Computed values

Within HSE06 ΔSCF on r2SCAN geometries, the complex formed by substitutional Au and substitutional Se in Si (charge -1, atom: Au with 3 Si at 2.34 Å and 1 Se at 2.73 Å, part of the defect) (remark: such values missed their lab check, which had only other elements; the reference defect: the ground state's spin is unsure; one k-point can split like atoms by about 0.3 eV; the frozen core may make Au's shifts too large) is found to have a ΔE_B(Au 4f) relative to Au_Si (q = -1) of -1.05 eV.